| compound | symmetry | functional | result |
|---|---|---|---|
| TaVPt2Al2 | P-4m2 | MACE-MPA-0 (machine-learned potential) | modulus of rigidity (Hill average) 33.11 GPa; VRH-averaged elastic modulus E 92.40 GPa; elastic stiffness c11 196.7 GPa; elastic stiffness c12 108.8 GPa; elastic stiffness c13 130.9 GPa; elastic stiffness c33 190.2 GPa |
| Cs2Y2CaMgSe6 | Amm2 | PET-MAD-S 1.6 (machine-learned potential) | modulus of rigidity (Hill average) 13.64 GPa; VRH-averaged elastic modulus E 33.90 GPa; Hill-averaged Poisson ratio 0.243; vL (polycrystal) 3.138 km s⁻¹; vt (polycrystal) 1.829 km s⁻¹; Debye temperature from elastic constants 187.7 K |